formula & case & functional & remark & result \\
\hline
clean Si(111)-2×2 with adatoms & reaction SiHCl3(g) → SiCl3* + H* (dissociative adsorption; SiCl3 goes to the Si rest atom and H to the Si adatom) at an adatom and the nearest rest atom (bare Si and bare Si), periodic cell with a 1.54 nm² cross section & r²SCAN+rVV10 & - & Si-Si distance at the transition state (a bond that the reaction forms) 2.49 Å; TS bond length of the new H-Si bond 2.47 angstrom; saddle-point distance R(Si···H) of the bond broken in the reaction 1.52 angstrom \\
Si$_{0.5}$Ge$_{0.5}$(001)-(2×1) with H background coverage around the reaction site & reaction Si2H6(g) → SiH3* + SiH3* (dissociative adsorption) at the two atoms of one dimer (bare Si and bare Si), 2.46 nm² slab cell & r²SCAN+rVV10 & one random arrangement of the alloy & Si-Si distance at the transition state (a bond that the reaction forms, shorter of two) 2.85 Å; Si-Si distance at the transition state (a bond that the reaction forms, longer of two) 3.34 Å; d(Si–Si) at the TS (bond cleaved) 2.45 angstrom; lower bound on ν$_{imag}$ at the transition state 131 cm^-1 \\